Simulation summary

Cd3O(OH)4 (P-3m1) / r2SCAN+D3 / density 5.58 g cm⁻³ / energy relative to competing phases 23 meV atom⁻¹
Cs2PdCl5 (P4/mmm) / r²SCAN / density 3.41 g cm⁻³ / energy relative to competing phases -11 meV atom⁻¹ / cohesive energy of the solid 3.05 eV/atom / electronic density of states at the Fermi level N(E_F) 0.07 per eV per atom
NbFe4P2 (P42/mnm) / r²SCAN / density 7.40 g cm⁻³ / energy relative to competing phases 73 meV atom⁻¹ / cohesive energy of the solid 4.97 eV/atom / electronic density of states at the Fermi level N(E_F) 0.56 per eV per atom
CaPd2Ge2 (P4/nmm) / r²SCAN / density 7.04 g cm⁻³ / cohesive energy of the solid 4.31 eV/atom / electronic density of states at the Fermi level N(E_F) 0.45 per eV per atom
LaBiFe2O6 (Cm) / r²SCAN / density 7.46 g cm⁻³ / energy relative to competing phases 22 meV atom⁻¹ / cohesive energy of the solid 5.37 eV/atom
Ca2Ni3F12 (R-3) / PBE+U / density 3.47 g cm⁻³
SiICl (P-1) / rev-vdW-DF2 / density 3.36 g cm⁻³ / energy relative to competing phases 242 meV atom⁻¹
ErRu2In (Fm-3m) / r²SCAN / density 11.49 g cm⁻³ / energy relative to competing phases 132 meV atom⁻¹ / electronic density of states at the Fermi level N(E_F) 1.16 per eV per atom
antimony selenoiodide (SbSeI) (Pnma) / rev-vdW-DF2 / density 5.69 g cm⁻³ / energy relative to competing phases -36 meV atom⁻¹ [experiment: density 5.88 g/cm³ (298 K, X-ray)]
Na2Ca2(O2)3 (I213) / r²SCAN / density 2.16 g cm⁻³ / cohesive energy of the solid 3.90 eV/atom
lead nickel tungstate (Pb2NiWO6) (R3) / r2SCAN+U / density 9.91 g cm⁻³ / energy relative to competing phases 28 meV atom⁻¹
LiLuS2 (R-3m) / r2SCAN+rVV10 / density 5.35 g cm⁻³ / energy relative to competing phases -82 meV atom⁻¹ / cohesive energy of the solid 5.20 eV/atom